Computed values

CsAlF4 (cesium tetrafluoroaluminate) (space group P-62m, no. 189) / r2SCAN meta-GGA / position of the strongest Raman peak: 695 cm-1 / percentage share of the strongest Raman line in the spectrum's area: 19 / Raman efficiency (strongest line): 3.0 ×10⁻⁹ per cm per sr / Raman scattering efficiency integrated over the whole spectrum: 16 ×10⁻⁹ per cm per sr / Tr(ε∞)/3: 2.08
Gd2NBr3 (space group P-1), at 600 K / r²SCAN+rVV10 / median speed of the phonons responsible for heat conduction along the easiest heat-flow direction: 1.8 km s⁻¹ / median heat-carrier lifetime in the most thermally conductive direction: 1.2 ps